DFT results

Y atom occupying an Ru site in amorphous Ru50Zr50, site-averaged
functional: PBEsol on r²SCAN geometries
remark: not checked against measurements; a learned potential made the glass; some hops differ from the host atom's; only 2 sites gave a value; sites were chosen for an easy hop of the host's atom
vacancy binding energy, Eb, with a neighbouring Ru vacancy (positive if attractive): -0.02 eV